crystal & space group & case & functional & remark & result \\
\hline
α-cristobalite SiO$_2$(101) slab with 4.9 single Si–OH groups per square nanometer of surface & - & reaction In-O-H* + SiMe3(NMe2) → In-O-SiMe3* + HNMe2 (next cycle's ligand exchange; following O-H* + InMe3 → O-InMe2* + CH4 and then O-InMe2* + H2O → O-InMe(OH)* + CH4 and then O-InMe(OH)* + H2O → O-In(OH)2* + CH4; the grafted In is bonded to one O and one OH of the surface), 1.63 nm² supercell & r2SCAN+rVV10 & the saddle covers only a later part of the step; the starting surface has a lower form; charges from the smooth valence density & net Bader charge of the reacting Si at the TS 2.88 e; net Bader charge of the reacting N at the TS -1.34 e \\
second transition state in the aqueous cleavage of the Sn-N bond of SnF3-NHSn(OH)3 (a cluster model of the oxidised surface of a nitride of Sn) by H2O2 (keeping its O-O bond) & - & 3 further explicit waters, etchant at 1 mol/L, a path on which the metal first binds the new group; at this point: H transfer & B3LYP-D4/C-PCM & - & r(Sn–N_leaving) 2.214 Å; magnitude of the imaginary frequency ν‡ 341 1/cm \\
amorphous InZnO_x (In/Zn = 1/1) & - & In atom (neighbours O at 2.11, 2.15, 2.26 and 2.28 Å; H at 1.76 Å; nearest metal Zn at 3.00 Å; 1.76 Å from the defect) at an O vacancy with one H 4.2 Å away (charge +1; as H on metal; the missing O was bonded to 3 In and 1 Zn; the metals nearest to the vacant site are In at 2.0 Å, In at 2.3 Å, In at 2.5 Å, Zn at 2.6 Å and Zn at 2.6 Å) & HSE06 on r2SCAN geometries & such values missed their lab check, which had only other elements; a learned potential made the glass & ¹¹⁵In nuclear quadrupole coupling constant (C_Q) -269 MHz; η$_Q$ 0.50 \\
fifth transition state in the aqueous cleavage of the B-N bond of B(NH2)2-NHB(NH2)2 (a cluster model of boron nitride) by water (helped by H3PO4) & - & 3 further explicit waters, etchant at 1 mol/L, associative path; at this point: B-N breaks & ωB97M-V/SMD//B3LYP-D4 & - & B(central)–N(leaving) Wiberg index 0.19; IAO charge on the central B atom 0.82 e; IAO atomic charge on the departing N atom -0.80 e \\
amorphous form of In$_2$O$_3$ & - & O atom (of a hydroxyl; neighbours In at 2.10 Å (which has 6 O), In at 2.27 Å (6 O), In at 2.48 Å (7 O); H at 0.973 Å; 0.97 Å from the defect) at interstitial H (charge +1; as a hydroxyl; nearest metals In at 2.4 Å, In at 2.4 Å, In at 2.5 Å, In at 2.7 Å and In at 3.5 Å) & HSE06 on r2SCAN geometries & such values missed their lab check; a learned potential made the glass; the structure isn't a minimum in HSE06 & ¹⁷O quadrupole coupling C_Q (eQV_zz/h) -5.65 MHz; η$_Q$ 0.68 \\
ZrCp(NMe2)3 adsorbed on Ge(100)-(2×1), with one H on each dimer atom & - & coverage 0.78 per nm², reacted: ZrC11H24N3 (with H from the surface, on Ge) & HSE06-D3//r2SCAN+rVV10 & not checked against measurements; other products may be lower & reaction energy for chemisorption from the gas, with reaction at the surface (negative = exothermic) -1.23 eV \\
SiF$_3$(SiH$_2$F) + H$_2$O$_2$ reaction yielding SiF$_3$(OSiH$_2$F) + H$_2$O in water & - & pure water as a continuum only, non-dissociated solutes at 1 mol/L & ωB97M-V/C-PCM//B3LYP-D4 & checked against only a few measurements & reaction Gibbs energy Δ$_r$G at 25 °C -578.0 kJ mol⁻¹ \\
magnesia & - & Ni atom occupying a Mg lattice site ($\mathrm{Ni_{Mg}}$), ground-state configuration in each charge state & HSE06 hybrid DFT & the supercell may bias an open shell's anisotropy; not checked against measurements & P$_{min}$ (q = -1, E$_F$ at VBM), lowest principal value of the elastic dipole tensor P$_{ij}$ (P > 0 for expansion) 1.6 eV; middle principal elastic dipole moment at charge -1, Fermi level at VBM (sign convention: positive expands the crystal) 4.3 eV; most positive principal value of the elastic dipole tensor for charge state -1, Fermi level pinned at the VBM (positive for an expansive defect) 7.1 eV \\
amorphous HfO2 on amorphous InGaZn4O7 & - & O atom (bonded to 1 Ga at 1.84 Å, 1 Zn at 1.99 Å and 1 In at 2.15 Å; 2.0 Å from the defect's centre; 1.9 Å into the amorphous InGaZn4O7 from the interface) at a Zn vacancy with added H (charge -1; 1.4 Å into the amorphous InGaZn4O7 from the interface) in a stack & HSE06 ΔSCF & atoms' shifts narrowly missed their lab check; one small model of the interface; includes a wider rearrangement of the stack; the passivant doesn't stay bonded at the defect & O 1s chemical shift relative to the same atom in the absence of the defect 0.22 eV \\
β-Ga2O3 & C2/m & vanadium (V, which isn't a vacancy) on Ga's site, charge +1, spin 1/2, on the Ga site with 6 O at a mean 2.00 Å, about Cs symmetry, nucleus: Ga with 4 O at 1.82 to 1.89 Å, 3.34 Å from the atom with the most spin, mean of 2 alike & DD-PBE0 on HSE06 geometries & - & Voronoi spin population of the atom 0.000 electrons \\
bare tetragonal W2N(001), of the β-Mo2N type & - & ordered monolayer of the thiol C10H5F17S (R-SH → RS* + ½ H2, R = 1H,1H,2H,2H-perfluorodecyl), 2.18 molecules per nm², 2 per cell & rev-vdW-DF2 & - & gauche defect count of the molecular tails 1 per cell; average number of bonds anchoring the adsorbate to the surface 3 per molecule; mean bonding distance between sulfur in the molecule and tungsten in the surface 2.65 Å \\
Si-rich a-SiN:H with 13 at.% H (Si$_{52}$N$_{56}$H$_{16}$ model) & - & reaction Si-N + HCl → Si-Cl + H-N of one molecule with one Si-N bond, at one 1.73 Å bond picked as typical, with the attacked Si bonded to 1 H, 2 N and 1 Si, and the leaving N to 3 Si at angles of 108° and 127° to the bond & r2SCAN on r2SCAN+rVV10 geometries & not checked against measurements; the glass is a bond-switching model & pre-reactive complex energy relative to the separated reactants (free molecule and empty glass) -0.12 eV \\
the reaction CH3CH(CH3)NCHCHNC(CH3)CH3* → CH3CH(CH3)NCHCHNC(CH2)CH3* + H* on Ni/Si-terminated NiSi(010) (axes b < a < c) & - & - & RPBE//rev-vdW-DF2 & may include a sideways shift of the top layer, which this method favours & E$_a$ from the adsorbed reactant 0.99 eV \\
1,3-CHD on Rh(111) with 3.0 preadsorbed PF$_3$ per nm² & - & 1.01 nm² cell, chd: 1,3-cyclohexadiene & RPBE//rev-vdW-DF2 & the same calculation in rev-vdW-DF2 missed its lab check on clean surfaces & adsorption energy, with more negative values meaning stronger binding -0.08 eV; adsorption energy difference from the bare surface (positive if weaker) 0.62 eV \\
the reaction Si3H8* → SiH3SiH2SiH2* + H* on Si-terminated tetragonal MoSi2(112) precovered with 2.4 (CH3)3CN per nm² & - & 1.65 nm² cell & rev-vdW-DF2 & this method missed its lab check on clean surfaces' barriers & E$_a$ from the adsorbed reactant 0.92 eV; E$_{TS}$ − E(separately adsorbed products) 1.72 eV; TS energy vs. gas-phase reactant 0.51 eV \\
monoclinic zirconium oxide & #14 & complex formed by a Ca atom occupying a Zr lattice site and H at an interstitial site ($\mathrm{Ca_{Zr}}$–$\mathrm{H_{i}}$), charge 0, spin 1/2, about C1 symmetry, nucleus: Zr with 7 O at 2.05 to 2.32 Å, 2.14 Å from the atom with the most spin & r2SCAN on HSE06 geometries & this charge is never the stable one; the isotropic part lacks core polarization; in a test radical the isotropic part was over 25% off the all-electron value & ⁹¹Zr dipolar hyperfine term T (A∥ = a$_{iso}$ + 2T) 0.40 MHz \\
4H-carborundum & - & complex formed by a B atom occupying a Si lattice site and a Mg atom occupying a Si lattice site ($\mathrm{B_{Si}}$–$\mathrm{Mg_{Si}}$), kk configuration on Si sites, total magnetic moment 3 μ_B for q = 0 and 2 μ_B for q = -1, metastable configuration for q = -1 & HISS & the spin is unsure & total mass-weighted distortion ΔQ (0/-1) 0.86 amu^½ Å; maximum ionic displacement between the 0 and -1 charge states 0.07 Å \\
the reaction cyclo[CH2CH2CH2CHCH2CH2CHCH]* → cod* + H* on Al/Cu-terminated η2-CuAl(001) (axes b < c < a) & - & cod: 1,5-cyclooctadiene & harmonic transition-state theory on optB88-vdW//rev-vdW-DF2 & the same calculation in rev-vdW-DF2 missed its lab check on barriers & log10(k$_f$/s⁻¹) at 200 °C -1.2; log10(k$_f$/s⁻¹) at 300 °C 1.5; log10(k$_f$/s⁻¹) at 400 °C 3.4; log10 of the reverse rate coefficient in s⁻¹ per surface site at 300 °C, for unit coverages of the reacting species 2.7 \\
hydroxylated monoclinic HfO$_2$(001), with 7.6 bridging OH per nm² & - & reaction O-H* + O-Zr(NMe2)3* → (O)2Zr(NMe2)2* + HNMe2 (later ligand exchange; following O-H* + Zr(NMe2)4 → O-Zr(NMe2)3* + HNMe2; the grafted Zr is bonded to two O and one OH of the surface), 1.06 nm² supercell & r2SCAN+rVV10 & - & TS bond length of the new H-N bond 1.52 Å; TS bond length of the scissile O-H bond 1.10 Å; TS bond length of the scissile Zr-N bond 2.20 Å; lower bound on the imaginary frequency of the transition state 521 1/cm \\
scandium trialuminide & #221 & L1_2, 2 GPa constant triaxial tension, additional tensile load along [100], other stress components relaxed, stress and strain referenced to the state under hydrostatic tension & DFT (PBEsol) & - & true stress at 1% tensile strain 1.69 GPa; true stress at 2.5% tensile strain 4.06 GPa; true stress at 5% tensile strain 7.42 GPa; true stress at 7.5% tensile strain 10.2 GPa; true stress at 10% tensile strain 11.8 GPa \\
amorphous 2:1:2 indium-gallium-zinc oxide & - & O atom (bonded to 2 Ga and 1 Zn; to 1 In, 2 Ga and 1 Zn without the defect; 2.90 Å from the defect) at an O vacancy holding two H (charge 0; as two H on metals; the missing O was bonded to 2 In and 1 Zn; nearest metals Zn at 2.0 Å, In at 2.1 Å, Zn at 2.9 Å, In at 3.1 Å and Zn at 3.4 Å) & LAK on r2SCAN geometries & such values missed their lab check; a learned potential made the glass; includes a lasting rearrangement of the glass & ¹⁷O quadrupole coupling C_Q (eQV_zz/h) -3.25 MHz \\
amorphous In-Ga-Zn oxide (In:Ga:Zn = 2:3:1) & - & In atom (bonded to 4 O and 1 H; to 4 O without the defect; 1.82 Å from the defect) at an O vacancy holding one H (charge -1; as H on metal; the missing O was bonded to 3 In; nearest metals In at 1.8 Å, In at 2.3 Å, In at 2.5 Å, Zn at 2.9 Å and Ga at 3.0 Å) & HSE06 on r2SCAN geometries & such values missed their lab check, which had only other elements; a learned potential made the glass; metals trap two of the electrons, and in HSE06 such forms are almost never as stable as charge +1; the sign means little, as η is near 1 & ¹¹⁵In nuclear quadrupole coupling constant (C_Q) 249 MHz \\
unmodified tantalum (110) & - & ordered monolayer of the phosphonic acid C6H6F9O3P (R-PO(OH)2 → RPO3H* + ½ H2, R = 1H,1H,2H,2H-perfluorohexyl) & optB88-vdW on rev-vdW-DF2 geometries & this kind of calculation missed its lab check & surface coverage that minimizes the energy per molecule (out of 2.61, 3.26 and 3.72) 3.72 molecules/nm² \\
amorphous 4:2:3 indium-gallium-zinc oxide & - & In atom (bonded to 5 O; 2.60 Å from the defect) at an O vacancy holding two H (charge 0; as two H on metals; the missing O was bonded to 1 In, 1 Ga and 2 Zn; nearest metals Ga at 1.6 Å, Zn at 1.9 Å, In at 2.5 Å, Zn at 2.7 Å and Zn at 3.4 Å) & LAK on r2SCAN geometries & such values missed their lab check, which had only other elements; a learned potential made the glass & ¹¹⁵In nuclear quadrupole coupling constant (C_Q) 156 MHz \\
the gas-phase protolysis Sn(CH3)F3 + HF → SnF4 + CH4 & - & - & r2SCAN-D4//ωB97X-D3(BJ) & - & molar reaction enthalpy Δ$_r$H at T = 298 K -25.9 kJ mol⁻¹ \\
Pd2Si & P-62m & Cr on Pd's site, the lowest of the inequivalent sites & PBEsol on r2SCAN geometries & not checked against measurements & heat of solution of chromium (references: bulk Cr and bulk Pd) 1.55 eV \\
corundum (aluminium oxide) & - & complex formed by a Si atom occupying an Al lattice site and a Zr atom occupying an Al lattice site ($\mathrm{Si_{Al}}$–$\mathrm{Zr_{Al}}$), charge +1, spin 1/2, about C1 symmetry, nucleus: Zr with 6 O at 1.99 to 2.19 Å, part of the defect and with the most spin & r2SCAN on HSE06 geometries & this charge is never the stable one & Voronoi spin population of the atom 0.679 electrons \\
amorphous InZnO_x (In/Zn = 1/2) & - & O atom (bonded to 4 Zn; 3.10 Å from the defect) at interstitial H (charge +1; as a hydroxyl; nearest metals Zn at 2.4 Å, Zn at 2.5 Å, Zn at 2.6 Å, Zn at 2.7 Å and In at 2.7 Å) & HSE06 on r2SCAN geometries & such values missed their lab check; a learned potential made the glass & ¹⁷O quadrupole coupling C_Q (eQV_zz/h) -1.05 MHz \\
amorphous In-Ga oxide (In:Ga = 3:1) & - & 13 O atoms (those within 4 Å of the defect) at an O vacancy (charge 0; the missing O was bonded to 3 In and 1 Ga; nearest metals Ga at 1.6 Å, In at 2.0 Å, In at 2.3 Å, In at 2.7 Å and Ga at 3.4 Å) & r2SCAN meta-GGA & not checked against measurements; a learned potential made the glass; it may ionize in a larger cell & site-averaged initial-state O 1s CLBE shift relative to the same sites without the defect 0.06 eV \\
amorphous GeS2 & - & reaction Ge-S + HCl → Ge-Cl + H-S of one molecule with one Ge-S bond, mean over 3 typical bonds & PBE0-D3(BJ) on r2SCAN+rVV10 geometries & the same calculation in r2SCAN+rVV10 missed its lab check on reaction energies; a learned potential made the glass & overall reaction energy from the free gas molecule and guest-free glass to the product (negative if downhill) 0.04 eV \\
the intermediate in the aqueous oxidation of the Si-H bond of Si-H on the dimer of a nine-atom cage cut from Si(100) and capped with H (a cluster model of silicon) by ClO⁻ & - & 3 further explicit waters, etchant at 1 mol/L, multistep oxidation; at this point: adduct & B3LYP-D4/C-PCM & - & r(Si–H_leaving) 1.496 Å; Si–O bond distance (new bond) 1.922 Å; angle subtended at the central atom by the added group and the leaving group 89 degrees \\
water-mediated scission of the Si-Si σ bond in SiH$_3$-SiH$_3$ in the aqueous phase (silicon cluster model) & - & no added explicit water, 1 mol L⁻¹ etchant, direct reaction path bypassing any adduct & DLPNO-CCSD(T)/CBS//B3LYP-D4 plus ωB97M-V/SMD solvation & this method missed its lab check; a structure keeps a stray imaginary mode & ΔG of the reactant complex vs. separated reactants (25 °C) 11.0 kJ mol⁻¹ \\